* BaMg7O8 [P-6m2]: PBEsol+D3 (remark: doubtful: it includes the strain energy of another functional's geometry) alloy formation enthalpy from the P63/mmc parent compounds BaO and MgO 236.4 meV/atom